First-principles data

| Compound | System | Theory | Remark | Result |
|---|---|---|---|---|
| α-cristobalite SiO2(101) with 4.9 single Si-OH groups per nm² | etch step (*O)2SiF2 + HF(g) → (*O)SiF3 + *OH (HF breaking the Si-O back bond, with a neighbouring group of the surface as the proton's relay; once the site has reacted with 1 HF), 1.63 nm² surface cell | ωB97M-V//r2SCAN+rVV10 | r2SCAN+rVV10 missed its lab check on barriers | activation barrier (from the adsorbed state) 1.65 eV; transition-state energy (relative to the separated reactants) 1.12 eV; reverse barrier 1.53 eV |
| SF4(ads) on Si0.5Ge0.5(100)-(2×1)-H, with two H per dimer, one on each atom | molecular adsorption, coverage 0.82 nm⁻² | HSE06-D3//r2SCAN+rVV10 | not checked against measurements; one random arrangement of the alloy; at best metastable, as a reacted form is lower in r2SCAN+rVV10 | adsorption energy (negative if bound) -0.30 eV |